Simulation summary

PbSnCl4 (space group C2/m) / LDA (remark: doubtful) / hole mass (harmonic mean over directions): 2.975 m_e
intermetallic MgPd₃ (space group Cmmm), -1.2% uniaxial strain along [001] / MACE-MPA-0 (machine-learned potential) / volume: 15.7 Å³/atom
intermetallic Nb₃Mo₃Co₇ (space group R3m) / MACE-MPA-0 (machine-learned potential) (remark: without LO-TO splitting) / highest zone-center phonon frequency: 267 cm-1
CuSbPI (space group P3m1) / MACE-MPA-0+D3(BJ) (machine-learned potential) / elastic constant C11: 44.85 GPa / elastic constant C12: 32.64 GPa / elastic constant C13: 9.89 GPa / elastic constant C33: 39.31 GPa / elastic constant C44: 2.46 GPa
barium strontium tantalum oxide Ba₃SrTa₂O₉ (space group P3̄m1) / r²SCAN / mean electron effective mass: 0.71 m_e
TaSnSe4 (space group P-3m1) / r²SCAN+rVV10 / formation energy: -0.63 eV/atom
zirconium titanium niobium nitride ZrTiNbN₃ (space group P3m1) / PET-OMat-S (machine-learned potential) / lowest optical phonon at the zone centre (negative if imaginary): 130.3 cm⁻¹
nickel gold cadmium germanide Ni₂Au₂CdGe (space group P6̄m2) / GGA-PBE / volume: 15.6 Å³/atom
TiSi₂O₆ (space group C2), +0.8% biaxial strain in the (001) plane / PET-MAD-S 1.6+D3(BJ) (machine-learned potential) / volume: 14.1 Å³/atom
Nb₂CN (space group P4/mmm), -1% biaxial strain in the (001) plane / optB88-vdW / density of states within about 0.2 eV of the Fermi level: 0.434 states/eV per atom / mean Fermi velocity: 7.725 10⁵ m/s
PNbS4 (space group I-4), -2% biaxial strain in the (001) plane / SevenNet-l3i5 (machine-learned potential) / energy relative to the unstrained cell: 1.193 meV/atom / mean in-plane stress, positive in tension: -0.341 GPa
HfSiC₂ (space group Cm) / PET-MAD-S 1.6 (machine-learned potential) / shear modulus (Hill average): 71.56 GPa / Young's modulus (Hill average): 187.4 GPa / Poisson's ratio (Hill average): 0.309 / longitudinal speed of sound in a polycrystal: 5.955 km/s / transverse speed of sound in a polycrystal: 3.129 km/s / elastic Debye temperature: 441.9 K
IrMoS4, sheet / GGA-PBEsol / work function: 4.84 eV
intermetallic CoAgAl (space group P3m1), on the lattice of CoCuAl / GGA-PBE / calculated band gap: 0.00 eV
zinc bismuth tin oxide ZnBi₂SnO₆ (space group R3), +1.5% uniaxial strain along [11-20], other dimensions held / GGA-PBEsol / calculated smallest direct gap: 3.209 eV
ZrPtS4 (space group P2/m), +2.25% shear strain between [010] and [001] / PBE+D3(BJ) / mean distance to the nearest neighbour: 2.448 Å / shortest distance from Zr to its first shell of neighbours: 2.545 Å / longest distance from Zr to its first shell of neighbours: 2.561 Å